DFT results

* Na$_{2}$AuClBr$_{2}$ (P3m1): PET-MAD-S 1.6 (machine-learned potential) lowest optical phonon frequency at Γ (imaginary shown as negative) -54.64 cm⁻¹
* Rb$_{3}$As$_{5}$O$_{9}$ (P31m): SevenNet-l3i5 (machine-learned potential) lowest optical phonon frequency at Γ (imaginary shown as negative) 42.00 cm⁻¹